DFT results

A surface W atom (bonded to 10 W, and to 2 C and Ru of the adsorbate; 0.1 Å below the adsorbate-free surface's top heavy atom; one of 2 alike) beside intact adsorbed tricarbonyl(1,3-cyclohexadiene)ruthenium on bare W(110) (coverage 0.88 per nm²) was studied in r2SCAN+rVV10 (remark: partly dissociated, with a bond stretched by over 18%), where its d_min(W–W) equals 2.64 Å, its longest W–W bond length equals 3.25 Å, its shortest surface–adsorbate W–C distance equals 2.34 Å, its W-C bond length to adsorbate (max) equals 2.35 Å and its bond length between surface W and adsorbate Ru equals 2.55 Å.